- AlB2-type chromium diboride: HISS total magnetic moment per atom 0.79 μB per atom
- Cs₂NiF₅ (P4/mmm, tetragonal), uniaxially strained by -3.6% along [001]: r2SCAN total magnetic moment per atom 0.00 μB per atom